We ran DFT-r2SCAN on the CaCu5-type YFe5 (20-21) surface and found that its surface energy is 2.04 J/m².

We ran DFT-r2SCAN on the triclinic Sr24Hf5VO36 (100) surface in P-1, No. 2 and found that its surface energy is 1.04 J/m².

We ran r2SCAN+rVV10 on the orthorhombic Zr2Al3 (311) surface in Fdd2, No. 43 and found that its surface energy is 2.16 J/m².

We ran DFT-r2SCAN on the monoclinic ScP5 (100) surface in P2_1/m, No. 11 (remark: may be polar) and found that its surface energy is 1.13 J/m².

We ran DFT-r2SCAN on the cubic Ag3Sn2Ge3P6 (211) surface in I-43m, No. 217 (remark: may be polar) and found that its surface energy is 0.81 J/m².

When the tetragonal Hf2Ti3Si4 (201) surface in P4_12_12, No. 92 is calculated with DFT-r2SCAN, the surface energy is 2.33 J/m².

When the monoclinic Y4Ga2O (011) surface in P2_1/m, No. 11 is calculated with DFT-r2SCAN, the surface energy is 1.10 J/m².

When the triclinic Ag16Al15AsTe8Se24 (1-10) surface in P1, No. 1 is calculated with DFT-r2SCAN, the surface energy is 0.37 J/m².